Relaxed structures from a DFT study of interstitial Li at the Ga core of the Lomer edge dislocation in GaAs (F-43m)

They can include metastable forms and reference structures, such as a clean host or a free molecule. Learned potentials proposed many of the starting structures, and made any amorphous part.

The defect in the dipole's cell (As280Ga280Li, charge +1), relaxed in r2SCAN:
561
Lattice="19.9079 -20.1493 -2.0116 19.9108 20.1493 1.9971 0 0 16.0337" pbc="T T T"
Ga 19.939 -18.005 -0.008
As 22.031 -16.563 -0.008
As 18.066 -16.511 -0.007
Ga 20.438 -12.25 -0.008
Ga 24.429 -12.28 -0.011
Ga 16.542 -12.14 -0.006
Ga 12.63 -11.977 -0.005
As 26.509 -10.882 -0.011
As 18.53 -10.754 -0.007
As 22.45 -10.812 -0.009
As 10.615 -10.672 -0.005
As 14.636 -10.675 -0.006
Ga 8.632 -6.675 -0.004
Ga 12.598 -6.675 -0.006
Ga 16.499 -6.563 -0.005
Ga 20.372 -6.478 -0.008
Ga 24.381 -6.47 -0.01
Ga 28.469 -6.377 -0.011
Ga 32.581 -6.378 -0.012
As 10.614 -5.361 -0.01
As 6.728 -5.222 -0.004
As 14.502 -5.223 -0.006
As 18.359 -5.04 -0.009
As 22.322 -5.03 -0.009
As 26.359 -4.976 -0.01
As 34.691 -4.977 -0.012
As 30.525 -4.855 -0.011
Ga 9.398 -1.225 -0.008
Ga 11.832 -1.226 -0.007
Ga 5.537 -0.826 -0.008
Ga 15.693 -0.826 -0.013
Ga 1.527 -0.746 -0.002
Ga 19.704 -0.746 -0.008
Ga 23.736 -0.701 -0.009
Ga 37.315 -0.7 -0.014
Ga 27.824 -0.621 -0.01
Ga 33.226 -0.621 -0.012
As 19.546 -19.405 1.997
Ga 18.286 -15.095 1.997
Ga 22.25 -15.141 1.997
As 20.324 -13.672 1.997
As 24.339 -13.732 1.995
As 16.473 -13.517 1.998
Ga 18.531 -9.362 1.997
Ga 22.455 -9.367 1.995
Ga 26.501 -9.392 1.994
Ga 30.525 -9.398 1.993
Ga 10.615 -9.332 1.999
Ga 14.626 -9.332 1.999
As 8.607 -8.015 2
As 12.623 -8.015 1.998
As 16.579 -7.934 1.997
As 20.472 -7.901 1.996
As 24.465 -7.93 1.995
As 28.511 -7.875 1.994
Ga 10.615 -4.036 1.995
Ga 6.838 -3.871 2.005
Ga 14.393 -3.871 2.003
Ga 18.173 -3.633 1.996
Ga 22.139 -3.599 1.996
Ga 26.226 -3.521 1.994
Ga 34.824 -3.521 1.992
Ga 30.525 -3.361 1.993
As 8.789 -2.517 1.988
As 12.441 -2.518 1.989
As 5.113 -2.224 1.992
As 16.117 -2.223 1.988
As 20.056 -2.151 1.996
As 24.064 -2.119 1.996
As 36.985 -2.119 1.991
As 28.226 -2.024 1.994
As 32.823 -2.024 1.992
Ga 8.115 1.916 1.979
Ga 13.116 1.916 1.976
Ga 4.032 2.095 2
Ga 17.2 2.095 1.993
Ga 21.202 2.144 1.996
Ga 25.135 2.205 1.996
Ga 35.916 2.206 1.99
Ga 28.795 2.683 1.994
Ga 32.256 2.683 1.993
As 10.616 3.122 1.996
As 6.21 3.484 2.002
As 15.021 3.483 1.999
As 19.109 3.586 1.997
As 23.074 3.638 1.997
As 26.773 3.934 1.994
As 34.278 3.935 1.992
As 30.525 4.282 1.993
Ga 8.599 7.728 2
Ga 12.634 7.728 1.999
Ga 16.712 7.869 1.997
Ga 20.704 7.899 1.997
Ga 24.598 8.009 1.995
Ga 28.51 8.172 1.994
As 10.616 9.246 2
As 14.632 9.267 1.998
As 18.69 9.337 1.998
As 22.61 9.395 1.995
As 26.504 9.474 1.994
Ga 24.643 13.586 1.995
Ga 16.761 13.679 1.999
Ga 20.769 13.671 1.997
As 18.819 15.12 1.997
As 22.782 15.109 1.994
Ga 19.939 -18.005 4.002
As 22.033 -16.564 4.001
As 18.066 -16.511 4.001
Ga 24.429 -12.28 4.001
Ga 20.437 -12.249 4.001
Ga 16.543 -12.141 4.003
Ga 12.63 -11.977 4.004
As 26.509 -10.883 3.999
As 18.53 -10.753 4.002
As 22.451 -10.812 4
As 10.615 -10.671 4.004
As 14.637 -10.676 4.003
Ga 8.635 -6.678 4.006
Ga 12.595 -6.678 4.004
Ga 16.504 -6.57 4.003
Ga 20.374 -6.479 4.001
Ga 24.382 -6.47 3.999
Ga 28.47 -6.378 3.998
Ga 32.581 -6.378 3.997
As 10.614 -5.359 4.005
As 6.725 -5.232 4.005
As 14.505 -5.232 4.003
As 18.359 -5.041 4.002
As 22.323 -5.03 4
As 26.359 -4.976 3.998
As 34.691 -4.977 3.996
As 30.525 -4.855 3.997
Ga 9.368 -1.287 4.006
Ga 11.862 -1.286 4.006
Ga 5.508 -0.856 4.007
Ga 15.722 -0.855 4.002
Ga 1.526 -0.749 4.008
Ga 19.705 -0.749 4.001
Ga 23.736 -0.701 4
Ga 37.315 -0.7 3.995
Ga 27.824 -0.621 3.998
Ga 33.226 -0.621 3.997
As 7.736 0.534 4.006
As 13.494 0.534 4.003
As 3.667 0.696 4.008
As 17.563 0.696 4.001
As 21.593 0.744 4.001
As 25.628 0.817 4
As 35.423 0.817 3.995
Li 10.608 1.236 3.993
As 29.284 1.345 3.998
As 31.768 1.346 3.997
Ga 10.616 4.671 4.003
Ga 6.394 4.922 4.008
Ga 14.838 4.921 4.004
Ga 18.891 5.008 4.002
Ga 22.855 5.054 4.001
Ga 26.682 5.307 3.999
Ga 34.37 5.307 3.996
Ga 30.526 5.58 3.997
As 8.574 6.223 4.005
As 12.658 6.222 4.004
As 16.801 6.416 4.003
As 20.817 6.477 4.002
As 24.667 6.632 3.999
As 28.516 6.84 3.998
As 32.535 6.84 3.997
Ga 14.641 10.757 4.004
Ga 18.686 10.781 4.003
Ga 22.61 10.788 3.999
Ga 26.515 10.817 4
As 16.676 12.218 4.003
As 20.669 12.248 4.001
As 24.562 12.216 3.998
As 12.63 12.274 4.004
Ga 19.003 16.55 4.002
Ga 22.968 16.516 3.999
As 21.085 17.999 4
As 19.546 -19.405 6.006
Ga 18.287 -15.096 6.006
Ga 22.252 -15.141 6.006
As 20.325 -13.673 6.005
As 24.341 -13.735 6.005
As 16.474 -13.517 6.007
Ga 18.531 -9.362 6.007
Ga 22.455 -9.367 6.005
Ga 26.501 -9.392 6.004
Ga 30.525 -9.398 6.003
Ga 10.615 -9.332 6.01
Ga 14.626 -9.332 6.007
As 8.607 -8.016 6.011
As 12.622 -8.015 6.009
As 16.578 -7.934 6.008
As 20.471 -7.901 6.006
As 24.465 -7.93 6.004
As 28.511 -7.875 6.003
Ga 10.615 -4.037 6.014
Ga 6.837 -3.873 6.005
Ga 14.393 -3.872 6.003
Ga 18.173 -3.633 6.007
Ga 22.139 -3.6 6.005
Ga 26.226 -3.521 6.003
Ga 34.824 -3.522 6.001
Ga 30.525 -3.361 6.002
As 8.789 -2.518 6.023
As 12.441 -2.519 6.023
As 5.113 -2.224 6.022
As 16.117 -2.224 6.017
As 20.056 -2.151 6.006
As 24.064 -2.12 6.004
As 36.986 -2.119 5.999
As 28.226 -2.024 6.003
As 32.823 -2.024 6.001
Ga 8.122 1.916 6.031
Ga 13.109 1.916 6.028
Ga 4.034 2.094 6.016
Ga 17.198 2.094 6.01
Ga 21.202 2.144 6.005
Ga 25.135 2.205 6.004
Ga 35.917 2.205 5.999
Ga 28.795 2.683 6.002
Ga 32.256 2.684 6.001
As 10.616 3.121 6.011
As 6.213 3.481 6.011
As 15.019 3.48 6.008
As 19.108 3.585 6.006
As 23.074 3.638 6.005
As 26.772 3.934 6.003
As 34.279 3.934 6.001
As 30.525 4.282 6.002
Ga 8.6 7.728 6.011
Ga 12.633 7.727 6.01
Ga 16.712 7.869 6.009
Ga 20.704 7.9 6.006
Ga 24.598 8.008 6.004
Ga 28.511 8.172 6.003
As 10.616 9.246 6.01
As 14.631 9.266 6.009
As 18.69 9.337 6.007
As 22.611 9.396 6.004
As 26.503 9.473 6.004
Ga 24.637 13.58 6.003
Ga 16.76 13.678 6.008
Ga 20.767 13.67 6.006
As 18.818 15.119 6.006
As 22.781 15.108 6.005
Ga 19.942 -18.004 8.01
As 22.037 -16.565 8.009
As 18.068 -16.512 8.01
Ga 20.438 -12.25 8.01
Ga 24.429 -12.281 8.009
Ga 16.543 -12.14 8.011
Ga 12.631 -11.977 8.012
As 26.51 -10.884 8.007
As 18.531 -10.754 8.011
As 22.451 -10.812 8.008
As 10.615 -10.673 8.014
As 14.637 -10.675 8.012
Ga 8.632 -6.676 8.015
Ga 12.598 -6.675 8.013
Ga 16.498 -6.564 8.011
Ga 20.372 -6.478 8.01
Ga 24.381 -6.47 8.008
Ga 28.469 -6.378 8.007
Ga 32.581 -6.378 8.006
As 10.614 -5.361 8.019
As 6.728 -5.223 8.014
As 14.502 -5.223 8.012
As 18.358 -5.041 8.012
As 22.322 -5.03 8.009
As 26.359 -4.976 8.007
As 34.691 -4.977 8.005
As 30.525 -4.855 8.006
Ga 9.399 -1.228 8.02
Ga 11.832 -1.228 8.02
Ga 5.539 -0.825 8.022
Ga 15.691 -0.825 8.017
Ga 1.528 -0.747 8.018
Ga 19.703 -0.747 8.011
Ga 23.736 -0.701 8.009
Ga 37.315 -0.7 8.004
Ga 27.824 -0.621 8.007
Ga 33.226 -0.621 8.005
As 7.738 0.526 8.024
As 13.492 0.526 8.021
As 3.666 0.691 8.019
As 17.564 0.691 8.012
As 21.593 0.744 8.009
As 25.627 0.817 8.009
As 35.424 0.818 8.003
As 29.284 1.345 8.007
As 31.768 1.346 8.005
Ga 10.616 4.652 8.049
Ga 6.395 4.916 8.023
Ga 14.837 4.915 8.02
Ga 18.889 5.008 8.011
Ga 22.854 5.053 8.01
Ga 26.681 5.307 8.007
Ga 34.37 5.307 8.005
Ga 30.526 5.581 8.006
As 8.577 6.215 8.013
As 12.655 6.215 8.011
As 16.799 6.414 8.012
As 20.816 6.476 8.01
As 24.667 6.632 8.008
As 28.516 6.84 8.007
As 32.535 6.84 8.005
Ga 14.641 10.757 8.013
Ga 18.686 10.782 8.012
Ga 22.61 10.788 8.01
Ga 26.515 10.817 8.008
As 16.676 12.219 8.012
As 20.669 12.248 8.01
As 24.562 12.216 8.009
As 12.63 12.274 8.013
Ga 19.003 16.549 8.011
Ga 22.968 16.516 8.011
As 21.085 17.998 8.01
As 19.547 -19.405 10.014
Ga 18.287 -15.095 10.014
Ga 22.252 -15.141 10.013
As 20.324 -13.673 10.014
As 24.342 -13.736 10.012
As 16.474 -13.517 10.015
Ga 18.53 -9.36 10.014
Ga 22.455 -9.366 10.012
Ga 26.501 -9.393 10.011
Ga 30.525 -9.4 10.01
Ga 10.615 -9.331 10.016
Ga 14.626 -9.331 10.016
As 8.607 -8.014 10.019
As 12.623 -8.014 10.017
As 16.577 -7.931 10.015
As 20.471 -7.9 10.014
As 24.465 -7.931 10.012
As 28.511 -7.876 10.011
Ga 10.615 -4.018 10.017
Ga 6.842 -3.864 10.019
Ga 14.389 -3.864 10.018
Ga 18.168 -3.627 10.014
Ga 22.137 -3.599 10.013
Ga 26.225 -3.521 10.011
Ga 34.825 -3.521 10.009
Ga 30.525 -3.361 10.01
As 8.786 -2.505 10.018
As 12.444 -2.506 10.019
As 5.115 -2.218 10.021
As 16.115 -2.218 10.016
As 20.055 -2.151 10.015
As 24.064 -2.119 10.013
As 36.986 -2.119 10.008
As 28.226 -2.024 10.011
As 32.823 -2.024 10.009
Ga 8.171 1.915 10.025
Ga 13.06 1.915 10.022
Ga 4.044 2.097 10.023
Ga 17.188 2.097 10.016
Ga 21.199 2.144 10.014
Ga 25.134 2.205 10.013
Ga 35.918 2.206 10.007
Ga 28.794 2.683 10.011
Ga 32.257 2.683 10.009
As 10.616 3.101 10.023
As 6.232 3.469 10.021
As 14.999 3.469 10.018
As 19.103 3.584 10.015
As 23.072 3.637 10.014
As 26.772 3.934 10.011
As 34.279 3.934 10.009
As 30.525 4.282 10.01
Ga 8.6 7.723 10.02
Ga 12.633 7.722 10.019
Ga 16.712 7.868 10.017
Ga 20.704 7.899 10.014
Ga 24.598 8.009 10.012
Ga 28.51 8.172 10.011
As 10.616 9.243 10.017
As 14.63 9.264 10.016
As 18.69 9.336 10.016
As 22.61 9.395 10.013
As 26.503 9.474 10.012
Ga 24.643 13.586 10.012
Ga 16.761 13.679 10.016
Ga 20.769 13.671 10.015
As 18.819 15.12 10.015
As 22.782 15.108 10.015
Ga 19.942 -18.004 12.018
As 22.037 -16.565 12.017
As 18.067 -16.511 12.018
Ga 24.428 -12.28 12.015
Ga 20.436 -12.249 12.017
Ga 16.543 -12.141 12.019
Ga 12.63 -11.976 12.02
As 26.51 -10.884 12.016
As 18.529 -10.752 12.019
As 22.45 -10.812 12.016
As 10.615 -10.671 12.021
As 14.637 -10.676 12.02
Ga 8.636 -6.671 12.021
Ga 12.593 -6.67 12.02
Ga 16.5 -6.564 12.02
Ga 20.371 -6.476 12.017
Ga 24.381 -6.47 12.015
Ga 28.469 -6.377 12.014
Ga 32.581 -6.378 12.013
As 10.614 -5.35 12.021
As 6.727 -5.224 12.023
As 14.503 -5.224 12.021
As 18.357 -5.038 12.018
As 22.322 -5.029 12.017
As 26.359 -4.976 12.015
As 34.691 -4.977 12.013
As 30.525 -4.855 12.014
Ga 9.398 -1.23 12.022
Ga 11.833 -1.23 12.022
Ga 5.544 -0.824 12.023
Ga 15.686 -0.824 12.018
Ga 1.531 -0.745 12.025
Ga 19.7 -0.745 12.018
Ga 23.735 -0.7 12.017
Ga 37.316 -0.7 12.012
Ga 27.824 -0.621 12.015
Ga 33.227 -0.621 12.013
As 7.742 0.53 12.023
As 13.488 0.53 12.02
As 3.67 0.693 12.025
As 17.561 0.693 12.018
As 21.592 0.744 12.017
As 25.627 0.817 12.017
As 35.424 0.817 12.011
As 29.284 1.345 12.015
As 31.768 1.346 12.014
Ga 10.616 4.641 12.021
Ga 6.397 4.915 12.023
Ga 14.835 4.915 12.02
Ga 18.889 5.008 12.019
Ga 22.854 5.053 12.017
Ga 26.681 5.307 12.016
Ga 34.37 5.307 12.013
Ga 30.526 5.581 12.014
As 8.579 6.214 12.022
As 12.652 6.213 12.021
As 16.798 6.413 12.02
As 20.816 6.476 12.019
As 24.667 6.632 12.016
As 28.516 6.839 12.015
As 32.535 6.84 12.014
Ga 14.64 10.756 12.021
Ga 18.687 10.782 12.019
Ga 22.611 10.79 12.016
Ga 26.515 10.818 12.017
As 16.676 12.218 12.02
As 20.67 12.249 12.019
As 24.564 12.218 12.016
As 12.63 12.273 12.021
Ga 22.974 16.523 12.018
Ga 19.004 16.551 12.019
As 21.086 17.999 12.019
As 19.545 -19.405 14.022
Ga 18.286 -15.096 14.022
Ga 22.251 -15.141 14.019
As 20.324 -13.672 14.021
As 24.34 -13.734 14.019
As 16.473 -13.517 14.024
Ga 18.53 -9.36 14.024
Ga 22.454 -9.366 14.02
Ga 26.5 -9.391 14.018
Ga 30.525 -9.398 14.017
Ga 10.615 -9.331 14.025
Ga 14.625 -9.33 14.023
As 8.607 -8.014 14.024
As 12.622 -8.013 14.023
As 16.577 -7.931 14.024
As 20.471 -7.9 14.021
As 24.464 -7.93 14.02
As 28.511 -7.875 14.019
Ga 10.615 -4.018 14.026
Ga 6.842 -3.862 14.025
Ga 14.389 -3.862 14.023
Ga 18.169 -3.627 14.021
Ga 22.138 -3.598 14.021
Ga 26.226 -3.521 14.019
Ga 34.825 -3.521 14.017
Ga 30.525 -3.361 14.018
As 8.787 -2.503 14.027
As 12.444 -2.505 14.027
As 5.114 -2.217 14.025
As 16.116 -2.217 14.021
As 20.056 -2.15 14.022
As 24.064 -2.119 14.021
As 36.986 -2.119 14.016
As 28.226 -2.024 14.019
As 32.823 -2.024 14.017
Ga 8.171 1.916 14.02
Ga 13.06 1.916 14.017
Ga 4.044 2.097 14.027
Ga 17.188 2.097 14.021
Ga 21.199 2.144 14.021
Ga 25.134 2.205 14.021
Ga 35.917 2.206 14.016
Ga 28.795 2.683 14.019
Ga 32.256 2.683 14.018
As 10.616 3.101 14.019
As 6.232 3.47 14.025
As 14.999 3.469 14.022
As 19.103 3.583 14.022
As 23.073 3.637 14.022
As 26.772 3.934 14.02
As 34.279 3.934 14.017
As 30.525 4.282 14.018
Ga 8.6 7.723 14.024
Ga 12.633 7.722 14.022
Ga 16.713 7.868 14.023
Ga 20.705 7.901 14.022
Ga 24.598 8.008 14.02
Ga 28.511 8.173 14.019
As 10.616 9.244 14.026
As 14.631 9.264 14.025
As 18.69 9.337 14.023
As 22.612 9.397 14.021
As 26.503 9.473 14.02
Ga 24.641 13.585 14.021
Ga 16.761 13.679 14.024
Ga 20.77 13.673 14.022
As 18.819 15.12 14.023
As 22.783 15.111 14.021
As 7.735 0.526 16.02
As 13.494 0.526 16.017
As 3.666 0.692 16.031
As 17.564 0.692 16.024
As 21.594 0.744 16.025
As 25.628 0.817 16.025
As 35.423 0.818 16.02
As 29.284 1.346 16.023
As 31.768 1.346 16.022
Ga 10.616 4.651 15.994
Ga 6.395 4.917 16.023
Ga 14.837 4.916 16.02
Ga 18.89 5.008 16.025
Ga 22.855 5.053 16.026
Ga 26.682 5.306 16.023
Ga 34.37 5.307 16.021
Ga 30.526 5.58 16.023
As 8.578 6.215 16.032
As 12.654 6.215 16.031
As 16.8 6.415 16.027
As 20.817 6.477 16.026
As 24.667 6.632 16.024
As 28.516 6.84 16.023
As 32.535 6.84 16.021
Ga 14.641 10.758 16.028
Ga 18.687 10.782 16.027
Ga 22.611 10.789 16.026
Ga 26.515 10.818 16.023
As 16.677 12.219 16.028
As 20.67 12.249 16.026
As 24.564 12.218 16.025
As 12.63 12.274 16.029
Ga 22.973 16.522 16.025
Ga 19.004 16.551 16.027
As 21.086 17.999 16.026
